compound & symmetry & case & theory & remark & total EPC strength λ & mean free path of electrons at room temperature [nm] & expt. \\
\hline
LaNi$_4$Ga & #65 & - & DFT-r2SCAN & - & 0.164 & 11.07 & - \\
Nb2O3 & C2/c & - & DFT-PBEsol & doubtful & 0.310 & 4.761 & - \\
WC-type NbN & P-6m2 & -1% biaxial strain in the (10-10) plane & DFT-PBEsol & doubtful & 0.105 & 20.70 & unstrained NbN (phase not stated): electron–phonon coupling constant = 0.95 (femtosecond pump-probe reflectivity) \\
Rh$_2$CuGe & #225 & - & DFT-r2SCAN & - & 0.134 & 26.29 & - \\
Ti$_2$VPd$_3$Ge$_3$ & #38 & - & DFT-r2SCAN & not the ground state; doubtful & 0.548 & 1.659 & - \\
rock-salt TaC & #225 & -0.8% (110) biaxial strain & DFT-PBEsol & - & 0.745 & 4.953 & unstrained TaC (Fm-3m): electron–phonon coupling constant = 0.62 \\
Ta2ZrAsP2 & Amm2 & - & DFT-r2SCAN & - & 0.480 & 3.088 & - \\
TaWMo$_2$ & #12 & - & DFT-r2SCAN & - & 0.202 & 23.82 & - \\
AgAl$_3$ & #63 & - & DFT-r2SCAN & - & 0.510 & 11.95 & - \\
Ru$_2$CuNi & #25 & - & DFT-r2SCAN & - & 0.339 & 5.899 & - \\
Ta$_3$Ru & #63 & - & DFT-PBEsol & - & 0.267 & 11.54 & - \\
Rh2CuGa & Fm-3m & - & DFT-r2SCAN & - & 0.232 & 13.16 & - \\